First-principles data

| Formula | Space group | Case | Theory | Remark | Result |
|---|---|---|---|---|---|
| alpha-quartz silicon dioxide | - | H_i–P_Si pair, most stable geometry for each charge state | DD-r2SCAN | not checked against measurements | defect relaxation volume for q = 0 3.9 Å3; strain derivative of the formation energy in charge state 0 under tensile biaxial strain in the (001) plane -8 meV/%; dE_f/dε for uniaxial stress ∥ [100] (ε > 0 in tension, q = 0, min. over orientations) -31 meV/%; strain derivative of the defect formation energy for uniaxial stress along [100] (tensile strain positive), charge state 0, maximum over defect orientations 27 meV/% |
| ferroelectric orthorhombic hafnium dioxide | - | vanadium interstitial, ground-state configuration along the migration path | DFT-PBEsol | depends on the cell's size; not checked against measurements | trace of the relaxation volume tensor for q = +2, E_F at the VBM 16.2 Å3; relaxation volume for q = +2, E_F at the CBM 19.9 Å3 |
| titanium disilicide | Fddd, no. 70 | Fe_Ti center, a < b < c axis setting | DFT (r2SCAN) | it's magnetic in only some functionals | relaxation volume V_rel calculated with a supercell of 192 lattice sites -6.6 Å3; shortest defect–Si distance 2.49 angstrom; net atomic charge of the Fe defect atom from Bader analysis 0.14 e; local magnetic moment of the Fe defect atom, positive when parallel to the cell's total moment 2.02 μ_B |
| copper dialuminide | I4/mcm, no. 140 | bound O–vacancy pair, with the vacancy on the Cu site,, O coordinated by 4 Al | DFT (r2SCAN) | rough, from a coarse k-mesh | relaxation volume -0.8 Å3 |
| 4H-silicon carbide | P6_3mc, no. 186 | Si_i center, most stable geometry for each charge state | DD-r2SCAN | not checked against measurements | defect relaxation volume for q = 0 15.1 Å3; strain derivative of the formation energy in charge state 0 under tensile biaxial strain in the (001) plane -250 meV/%; dE_f/dε for uniaxial stress ∥ [100] (ε > 0 in tension, q = 0, min. over orientations) -141 meV/%; strain derivative of the defect formation energy for uniaxial stress along [100] (tensile strain positive), charge state 0, maximum over defect orientations -17 meV/% |
| nickel disilicide | Fm-3m, no. 225 | Ga_Si center | DFT-PBEsol | not checked against measurements | relaxation volume 1.1 Å3; slope of the defect formation energy versus biaxial strain in the (001) plane (tensile positive) -6 meV/%; slope of defect formation energy vs. axial tensile strain, uniaxial stress in the [100] direction -2 meV/% |
| LuSi | Cmcm | off-center Si on Lu's site | DFT (r2SCAN) | - | relaxation volume V_rel calculated with a supercell of 192 lattice sites -0.3 Å3; shortest defect–Si distance 2.32 angstrom; distance of the Si defect atom from the centre of its site 0.82 angstrom; net atomic charge of the Si defect atom from Bader analysis -0.53 e |
| wurtzite gallium(III) nitride | - | Ag_Ga center, most stable geometry for each charge state | DD-r2SCAN | not checked against measurements | trace of the relaxation volume tensor for q = -1, E_F at the VBM 8.1 Å3; relaxation volume for q = -1, E_F at the CBM 2.0 Å3; sensitivity of the defect formation energy to biaxial tensile strain in the (001) plane, charge state -1, electron chemical potential at the VBM -187 meV/%; first derivative of the defect formation energy with respect to tensile strain, [100] uniaxial stress, q = -1, Fermi level pinned at the top of the valence band -63 meV/% |
| IGZO | P2/m, no. 10 | F_i–F_O pair, ordered cation arrangement, most stable geometry at each charge q | hybrid DFT (HSE06) | not checked against measurements | trace of the relaxation volume tensor for q = +1, E_F at the VBM 13.2 Å3; relaxation volume for q = +1, E_F at the CBM 16.9 Å3 |
| diamond cubic silicon | Fd-3m, no. 227 | C_i–B_Si pair, most stable geometry for each charge state | hybrid DFT (HSE06) | - | trace of the relaxation volume tensor for q = -1, E_F at the VBM -3.9 Å3; relaxation volume for q = -1, E_F at the CBM -1.0 Å3; (dE_f/dε_∥)_min over orientations, (001) biaxial strain, tension positive, q = -1, E_F = E_VBM -61 meV/%; upper bound over defect orientations of the formation energy change per unit tensile biaxial strain in the (001) plane, charge -1, Fermi level at VBM 212 meV/%; lowest slope of formation energy vs. tensile strain among defect orientations, uniaxial stress along [110], charge -1, Fermi level at the valence band maximum -29 meV/%; max. dE_f/dε over orientations (uniaxial stress ∥ [110], tensile ε > 0, q = -1, E_F = E_VBM) 123 meV/% |
| Al3Lu | Pm-3m | interstitial Lu, having pushed one Al off its site | DFT (r2SCAN) | another form may be the real one | relaxation volume V_rel calculated with a supercell of 216 lattice sites 41.0 Å3; shortest defect–Al distance 2.94 angstrom |
| carbon | Fd-3m, no. 227 | B_i center, most stable geometry for each charge state | DD-r2SCAN | a doubtful state | defect relaxation volume for q = 0 11.4 Å3; lowest (most negative or least positive) strain derivative of the formation energy among defect orientations, (001) biaxial tension, q = 0 -724 meV/%; largest (most positive or least negative) strain derivative of the formation energy among defect orientations, (001) biaxial tension, q = 0 -346 meV/%; dE_f/dε for uniaxial stress ∥ [110] (ε > 0 in tension, q = 0, min. over orientations) -505 meV/%; strain derivative of the defect formation energy for uniaxial stress along [110] (tensile strain positive), charge state 0, maximum over defect orientations -150 meV/% |